DFT results

MACE-MPA-0 (machine-learned potential) gives Al4FeCr3 in P4/mmm (remark: not the ground state; without LO-TO splitting) a highest zone-center phonon of 293 cm⁻¹.